crystal & system & method & remark & result \\
\hline
wurtzite GaN with Sc on 16.7% of the cation sites & (0001) film at 0% biaxial strain, one quasi-random Ga40Sc8N48 cell, uniform polarization reversal through the layered hexagonal structure & r²SCAN+rVV10 & - & transition-state cell volume normalized per cation site 22.43 Å3; transition-state c/a ratio 1.530; calculated band gap E$_g$ (at the transition state) 2.43 eV \\
0.25 ML O(hcp)/Ru(0001)-(2×2) & surface O atom (bonded to 3 Ru, and to Al of the adsorbate; 0.1 Å above the adsorbate-free surface's top heavy atom) beside intact adsorbed AlH3(NMe3), at a coverage of 0.99/nm² & RPBE ΔSCF on r²SCAN+rVV10 geometries & its lab check passed, but had no case like this; at best metastable, as a reacted form is lower & O 1s BE (vs. E$_F$, one-point calibration to experiment) 530.43 eV \\
gas-phase electron-impact dissociative ionization SiCl$_2$(AsH$_3$) + e⁻ → Cl⁺ + SiCl(AsH$_3$) + 2e⁻ & - & B2GP-PLYP-D3(BJ)//ωB97X-D3(BJ) & not checked against measurements & thermodynamic energy threshold E$_{thr}$ at 0 K 17.06 eV \\
amorphous In-Ga-O with In:Ga = 1:2 & In atom (neighbours O at 1.99, 2.04 and 2.10 Å; nearest metal Ga at 2.82 Å; 2.17 Å from the defect) with the most spin in its sphere at an O vacancy (charge +1; the missing O was bonded to 1 In and 2 Ga; nearest metals Ga at 1.5 Å, Ga at 2.1 Å, In at 2.2 Å, Ga at 3.4 Å and Ga at 3.4 Å) & LAK on r²SCAN geometries & a learned potential made the glass; this form is never the stable one in HSE06 & site-projected s spin magnetisation (PAW sphere) 0.059 electrons; p contribution to the atom's net spin in its projector augmented-wave (PAW) sphere 0.097 electrons; d-orbital spin population in the atom's PAW sphere 0.006 electrons \\
gas-phase silylation reaction SiCl$_4$ + SiHCl$_3$ → Si$_2$Cl$_6$ + HCl & - & PBE0-D3(BJ)//ωB97X-D3(BJ) & not checked against measurements & H(TS) − H(separated reactants) at 298 K on the singlet (S = 0) surface 265.5 kJ mol⁻¹ \\
isolated Nb atom on defective free-standing ML 1H-MoS$_2$ (one V_S, upper S sublayer) & - & RPBE on r²SCAN+rVV10 geometries & not checked against measurements; from below, a trap on the path costs more to leave & E$_b$(top→bottom) through the sheet, referenced to the landing site 4.22 eV; energy barrier for penetration through the sheet from below, measured from the landing site 1.76 eV \\
4H-SiC & $\mathrm{Fe_{i}}$, total magnetization (μB): 2 for q = 0, 1 for q = -1 & DD-r²SCAN & such barriers missed their lab check, and real ones can be far lower & non-radiative electron-capture barrier by Marcus theory, starting from charge state 0 0.04 eV \\
Σ13(431)[$\bar{1}$11] STGB in bcc Nb & - & RPBE & not checked against measurements; the work of separation may be too high; may depend on the cell's size & work of separation of the interface 3.19 J/m^2 \\